PBEsol run on Rb2PdO2 (space group Immm), S replacing O, site fraction 1/14 finished: calculated widest gap in the density of states around EF = 1.159 eV, calculated occupied-unoccupied gap = 1.159 eV
HSEsol run on YbNi2B2C (space group I4/mmm) finished: density of states within about 0.4 eV of the Fermi energy = 0.232 states/eV per atom
LDA run on Ag8Sn (space group I4/mmm), (001) surface, 8.1 Å film (remark: doubtful: it includes the strain energy of another functional's geometry) finished: surface formation energy = 1.19 J/m2
vdW-DF-C09 run on Hf5S8 (space group R-3m), N replacing S (3-fold site), site fraction 1/16 finished: density of states within about 0.4 eV of the Fermi energy = 0.287 states/eV per atom
HSE06 run on MoN (space group P6_3/mmc), Hf replacing Mo (site 1 of 2), site fraction 1/36 finished: density of states within about 0.4 eV of the Fermi energy = 0.290 states/eV per atom
r2SCAN run on Hf3Zr3CN3 (space group P1), Ta replacing Zr (next to 2 C and 4 N), site fraction 1/9 finished: ⟨dNN⟩ (dopant site, 6-fold coordination) = 2.292 Å, ΔV/V (per-atom volumes) = -1.153 %
PBEsol run on VCoPtPd (space group I-4m2), Rh replacing Co, site fraction 1/8 (remark: doubtful) finished: ΔE_sub = -0.33 eV
LDA run on Ti2S3 (space group R-3) finished: density of states within about 0.4 eV of the Fermi energy = 0.664 states/eV per atom
PBEsol run on SrCa2Ga2 (space group P4/mbm) finished: mean atomic volume = 29.0 A^3/atom
PBEsol run on (10-10)-oriented hcp Ba surface (space group P6_3/mmc), film thickness 11.3 Å finished: density of states within about 0.2 eV of the Fermi energy = 1.719 states/eV per atom
HSE06 run on FrZnI3 (space group Cmc2_1) finished: calculated electronic band gap = 4.16 eV
WC run on YGaAl2 (space group P4/mmm) finished: density of states within about 0.4 eV of the Fermi energy = 0.354 states/eV per atom
HSE06 run on Hf8FeCoZn2 (space group I4/mmm) finished: calculated electronic band gap = 0.00 eV
PBEsol run on (10-10)-oriented Fe2Ge surface (space group P-62m), film thickness 22.8 Å finished: net spin moment = 1.39 Bohr magnetons per atom
r2SCAN run on ordered BaIn0.5Ga1.5O4 (space group R-3m) (remark: doubtful) finished: harmonic mean of the directional hole effective masses = 2.869 m₀
PBEsol run on Fe3GaSi2 (space group P6/mmm) finished: mean atomic volume = 13.0 A^3/atom